transition-state theory on r2SCAN+rVV10 run on bare Mo(110), reaction [C8H18O3P]* + Mo(CO)6 → [C8H18O3P]Mo(CO)5* + CO at a full inhibitor layer of octylphosphonic acid (bound by OctPO3H2 → PC8H18O3* + ½ H2; 5.9 per nm²), 1.54 nm² cell, gas at 10 Pa (remark: not checked against measurements; from a constrained structure, not a true saddle; the final products' energy is unknown; with estimated vibrations) finished: log10(r_net / s⁻¹) per site at 150 °C, competing reactions neglected = -138.7, log10(r_net / s⁻¹) per site at 250 °C, competing reactions neglected = -112.9, log10(r_net / s⁻¹) per site at 350 °C, competing reactions neglected = -95.3
transition-state theory on r2SCAN+rVV10 run on clean (111) facet of Cu, reaction Ir(MeCp)(chd) → Ir(MeCp)* + chd* (Ir(MeCp)(chd) = (1,3-cyclohexadiene)(methylcyclopentadienyl)iridium), 0.88 nm² surface unit cell, gas-phase pressure of 10 Pa (remark: this method missed its lab check on sticking probabilities; a by-product's leaving isn't counted; the product can fall back, so it assumes a further step that takes 1 s; with estimated vibrations) finished: log10(r_net / s⁻¹) per site at 150 °C, competing reactions neglected = -2.0, log10(r_net / s⁻¹) per site at 250 °C, competing reactions neglected = -2.3, log10(r_net / s⁻¹) per site at 350 °C, competing reactions neglected = -3.6, log10(r_net / s⁻¹) per site at 450 °C, competing reactions neglected = -4.7
transition-state theory on rev-vdW-DF2//r2SCAN+rVV10 run on bare c-TaN(100) (distorted), reaction aniline → NHPh* + H* (by N-H scission, with the H going to the surface's N), 1.54 nm² surface unit cell, gas-phase pressure of 10 Pa (remark: this method missed its lab check on sticking probabilities; a structure isn't fully relaxed; its electronic state is in doubt; the ideal slab's distortion is peculiar to this cell; the product can fall back, so it assumes a further step that takes 1 s; with estimated vibrations) finished: log10(r_net / s⁻¹) per site at 150 °C, competing reactions neglected = -5.3, log10(r_net / s⁻¹) per site at 250 °C, competing reactions neglected = -4.2, log10(r_net / s⁻¹) per site at 350 °C, competing reactions neglected = -3.4, log10(r_net / s⁻¹) per site at 450 °C, competing reactions neglected = -3.1
transition-state theory on optB88-vdW//r2SCAN+rVV10 run on TiN (100), bare, reaction EtI → C2H4I* + H* (by C-H scission, with the H going to the surface's N; EtI = iodoethane), 1.16 nm² surface unit cell, gas-phase pressure of 10 Pa (remark: r2SCAN+rVV10 missed its lab check on sticking probabilities; a lower path may exist; the product can fall back, so it assumes a further step that takes 1 s; with estimated vibrations) finished: log10(r_net / s⁻¹) per site at 150 °C, competing reactions neglected = -15.6, log10(r_net / s⁻¹) per site at 250 °C, competing reactions neglected = -15.0, log10(r_net / s⁻¹) per site at 350 °C, competing reactions neglected = -14.6, log10(r_net / s⁻¹) per site at 450 °C, competing reactions neglected = -14.3
transition-state theory on optB88-vdW//r2SCAN+rVV10 run on a-Si₃N₄ surface at coverages of 4.3 nm⁻² for F and 4.3 nm⁻² for NH, reaction Hf(MeCp)2Me(OMe) → Hf(MeCp)2(OMe)* + Me* (opening one of the surface's Si-N bonds; Hf(MeCp)2Me(OMe) = methoxo(methyl)bis(methylcyclopentadienyl)hafnium), 1.16 nm² surface unit cell, gas-phase pressure of 10 Pa (remark: r2SCAN+rVV10 missed its lab check on sticking probabilities; its edge-sharing tetrahedra may be unusually reactive; one patch of a glass that a learned potential made; the product can fall back, so it assumes a further step that takes 1 s; the saddle may be that of another motion; the slab has a lower form; with estimated vibrations) finished: log10(r_net / s⁻¹) per site at 150 °C, competing reactions neglected = -5.9, log10(r_net / s⁻¹) per site at 250 °C, competing reactions neglected = -5.7, log10(r_net / s⁻¹) per site at 350 °C, competing reactions neglected = -6.1, log10(r_net / s⁻¹) per site at 450 °C, competing reactions neglected = -7.5
transition-state theory on rev-vdW-DF2//r2SCAN+rVV10 run on amorphous Al₂O₃ surface with an OH density of 7.2 nm⁻², reaction WF6 → WF5* + F* at a full inhibitor layer of bis(dimethylamino)dimethylsilane (bound by SiMe2(NMe2)2 + H* → SiC4H12N* + C2H7N; 1.8 per nm²), 1.11 nm² surface unit cell, gas-phase pressure of 10 Pa (remark: not checked against measurements; a product has no bond to the surface, and might desorb; a surface atom is drawn up, over an unknown barrier; from a constrained structure, not a true saddle; one patch of a glass that a learned potential made; other bonds change too; the slab has a lower form; the top may be a constrained point on the way into the layer; with estimated vibrations) finished: log10(r_net / s⁻¹) per site at 250 °C, competing reactions neglected = -1.5, log10(r_net / s⁻¹) per site at 400 °C, competing reactions neglected = -1.4
transition-state theory on optB88-vdW//r2SCAN+rVV10 run on amorphous SiO2 with 4.1 F per nm², reaction MoOCl4 → MoOCl3* + Cl* (opening one of the surface's Si-O bonds), 1.45 nm² cell, gas at 10 Pa (remark: r2SCAN+rVV10 missed its lab check on sticking probabilities; a higher saddle may lie on the way; one patch of a glass that a learned potential made; the product can fall back, so it assumes a further step that takes 1 s; the product may have a lower form; the slab has a lower form; with estimated vibrations) finished: log10(r_net / s⁻¹) per site at 150 °C, competing reactions neglected = -7.8, log10(r_net / s⁻¹) per site at 250 °C, competing reactions neglected = -8.8, log10(r_net / s⁻¹) per site at 350 °C, competing reactions neglected = -9.6, log10(r_net / s⁻¹) per site at 450 °C, competing reactions neglected = -10.2
transition-state theory on rev-vdW-DF2//r2SCAN+rVV10 run on amorphous Si₂N₂O functionalized with NH₂ at 1.7/nm², OH at 3.4/nm² and NH at 3.4/nm², reaction N-H* + RuCp2 → N-Ru(C5H5)* + CpH (RuCp2 = bis(cyclopentadienyl)ruthenium), 1.18 nm² surface unit cell, gas-phase pressure of 10 Pa (remark: this method missed its lab check on sticking probabilities; its edge-sharing tetrahedra may be unusually reactive; one patch of a glass that a learned potential made; the product can fall back, so it assumes a further step that takes 1 s; the slab has a lower form; with estimated vibrations) finished: log10(r_net / s⁻¹) per site at 150 °C, competing reactions neglected = -25.2, log10(r_net / s⁻¹) per site at 250 °C, competing reactions neglected = -19.5, log10(r_net / s⁻¹) per site at 350 °C, competing reactions neglected = -15.6, log10(r_net / s⁻¹) per site at 450 °C, competing reactions neglected = -12.7
transition-state theory on r2SCAN+rVV10 run on amorphous HfO₂ surface with an OH density of 6.7 nm⁻², reaction InCp → In* + C5H5* (InCp = (cyclopentadienyl)indium), 1.19 nm² surface unit cell, gas-phase pressure of 10 Pa (remark: this method missed its lab check on sticking probabilities; one patch of a glass that a learned potential made; the product can fall back, so it assumes a further step that takes 1 s; with estimated vibrations) finished: log10(r_net / s⁻¹) per site at 150 °C, competing reactions neglected = -8.3, log10(r_net / s⁻¹) per site at 250 °C, competing reactions neglected = -9.2, log10(r_net / s⁻¹) per site at 350 °C, competing reactions neglected = -9.8, log10(r_net / s⁻¹) per site at 450 °C, competing reactions neglected = -10.3
transition-state theory on r2SCAN+rVV10 run on clean (110) facet of W, reaction MoCl5 → MoCl4* + Cl* at a full inhibitor layer of FC6H4NH2 (bound by FC6H4NH2 → C6H5NF* + ½ H2; 2.7 per nm²), less one molecule per cell,, 1.48 nm² surface unit cell, gas-phase pressure of 10 Pa (remark: not checked against measurements; the inhibitors move aside, over an unknown barrier; with estimated vibrations) finished: log10(r_net / s⁻¹) per site at 250 °C, competing reactions neglected = 4.1, log10(r_net / s⁻¹) per site at 400 °C, competing reactions neglected = 4.1, log10(r_net / s⁻¹) per site at 550 °C, competing reactions neglected = 4.0
transition-state theory on rev-vdW-DF2//r2SCAN+rVV10 run on disordered RuO₂/Ru(0001) with 3.8 OH nm⁻², a stand-in for ruthenium's native oxide, reaction Ru(EtCp)2 → Ru(EtCp)* + EtCp* (Ru(EtCp)2 = bis(ethylcyclopentadienyl)ruthenium), 1.57 nm² surface unit cell, gas-phase pressure of 10 Pa (remark: this method missed its lab check on sticking probabilities; a lower path may exist; its electronic state is in doubt; one patch of a glass that a learned potential made; the product can fall back, so it assumes a further step that takes 1 s; the saddle covers only part of the step; with estimated vibrations) finished: log10(r_net / s⁻¹) per site at 150 °C, competing reactions neglected = -25.0, log10(r_net / s⁻¹) per site at 250 °C, competing reactions neglected = -23.2, log10(r_net / s⁻¹) per site at 350 °C, competing reactions neglected = -21.9, log10(r_net / s⁻¹) per site at 450 °C, competing reactions neglected = -20.9
transition-state theory on rev-vdW-DF2//r2SCAN+rVV10 run on (2×2)-O/Ru(0001) with 1/4 ML of O at hcp sites, reaction MoCl5 → MoCl4* + Cl* at a full inhibitor layer of (dimethylamino)trimethylsilane (bound by SiMe3(NMe2) → SiC3H9* + C2H6N*; 1.1 per nm²), less one molecule per cell,, 1.76 nm² surface unit cell, gas-phase pressure of 10 Pa (remark: not checked against measurements; an unconfirmed saddle; other bonds change too; the product can fall back, so it assumes a further step that takes 1 s; with estimated vibrations) finished: log10(r_net / s⁻¹) per site at 250 °C, competing reactions neglected = 2.7, log10(r_net / s⁻¹) per site at 400 °C, competing reactions neglected = 2.2, log10(r_net / s⁻¹) per site at 550 °C, competing reactions neglected = 2.0
transition-state theory on rev-vdW-DF2//r2SCAN+rVV10 run on clean (0001) facet of Co, reaction Hf(NMe2)4 → Hf(NMe2)3* + NMe2* (Hf(NMe2)4 = tetrakis(dimethylamido)hafnium) at a full inhibitor layer of butanal (bound by butanal → C4H7O* + ½ H2; 6.1 per nm²), less one molecule per cell,, 1.47 nm² surface unit cell, gas-phase pressure of 10 Pa (remark: not checked against measurements; a structure isn't fully relaxed; from a constrained structure, not a true saddle; the final products' energy is unknown; the reference layer relaxed to a lower form; with estimated vibrations) finished: log10(r_net / s⁻¹) per site at 150 °C, competing reactions neglected = -47.3, log10(r_net / s⁻¹) per site at 250 °C, competing reactions neglected = -39.3, log10(r_net / s⁻¹) per site at 350 °C, competing reactions neglected = -33.9